According to OFR2, tetragonal ordered Lu₂Sn₀.₅Ge₀.₅Te (space group I4̄, tetragonal) (remark: doubtful: the cell and its end members may not have kept one structure) has an energy of mixing from Lu2GeTe and Lu2SnTe in the I-42d structure of -2.123 meV/atom.